Simulation summary

Compound	Symmetry	System	Method	Remark	Result
CaMgPO4F	C2/c	neutral missing Mg atom (v(Mg)), 48-atom cell, μi = μi(pure element)	PET-OMat-S+D3(BJ) (machine-learned potential)	-	formation enthalpy 9.70 eV
UCo4B	P6/mmm	S replacing B (S(B)), x_S = 25%	OFR2	doubtful	density of states within about 0.4 eV of the Fermi energy 1.089 states/eV per atom; spin polarisation of the electronic states near the Fermi level -39.04 %; M_tot per cell 2.323 Bohr magnetons; max. atomic spin moment ms 1.773 Bohr magnetons
Ag12Ga3Sn	P4/mmm	neutral Ag-on-Ga antisite (site 1 of 2), 32-atom cell	BEEF-vdW	doubtful	density of states within about 0.4 eV of the Fermi energy 0.332 states/eV per atom
KCdAs	P4/nmm	(100) surface, thickness t = 11.3 Å	DFT (LDA)	-	ionization energy 3.59 eV
cubic MgZrF6	-	vanadium replacing Zr, substituted fraction x = 1/4	r²SCAN+rVV10	-	M_tot per cell 1 Bohr magnetons; max. atomic spin moment ms 0.885 Bohr magnetons
InGa2TeSe2	P1	Br replacing Se (Br(Se)) (site 4 of 4), substituted fraction x = 1/12	r²SCAN+D3(BJ)	-	cell length a 3.980 Å; lattice parameter b 8.664 Å; cell parameter along the c axis 10.48 Å; average distance from the impurity site to the 3 nearest atoms 2.761 Å; volumetric strain based on volume per atom 0.979 %
MnNi2Al3	-	(110) thin film, thickness ≈ 8 Å	DFT (LDA)	-	density of states within about 0.2 eV of the Fermi energy 0.567 states/eV per atom; spin polarisation of the electronic states near the Fermi level -10.04 %; max. atomic spin moment ms 2.701 Bohr magnetons
CdPo	F-43m	(110) surface, 9.5 Å film	hybrid DFT (HSE06)	doubtful: it includes the strain energy of another functional's geometry	γ_surf 0.16 J/m^2
Sr4Ta2PN5	P1	middle pair	optB88-vdW	doubtful: it includes the strain energy of another functional's geometry	E_int of the pair (< 0 for attraction) -0.469 eV
SnSi5C2	Pmm2	-	DFT (r2SCAN)	-	cell length a 2.729 Å; lattice parameter b 8.306 Å; cell parameter along the c axis 5.179 Å; density 4.005 g/cc; mean nearest-neighbour distance 2.034 Å; mean nearest-neighbour (NN) separation for silicon 2.072 Å
RuRhCoAl	P3m1	neutral N in an interstitial position (N(i)), periodic cell with 36 atoms	hybrid DFT (HSE06)	-	M_tot per cell 26.81 Bohr magnetons; max. atomic spin moment ms 2.393 Bohr magnetons
Pd8AuSn2	Immm	(001) surface, thickness t = 17.9 Å	DFT (PBEsol)	-	workfunction 4.88 eV
MnAu3	-	(100) thin film, thickness ~8 Å, Ag replacing the outermost Au atoms	DFT (r2SCAN)	doubtful	spin polarisation of the electronic states near the Fermi level -16.60 %
Sc2Te3	C2/m	(010) surface, thickness t = 18.2 Å	HSEsol	-	calculated lowest direct band-gap energy E_dir 0.967 eV
NbMo4	I4/m	-	rev-vdW-DF2	-	calculated energy gap 0.00 eV
Hf2NbGe2	P4/mbm	-	DFT (PBEsol)	-	cell volume per atom 17.6 Å^3/atom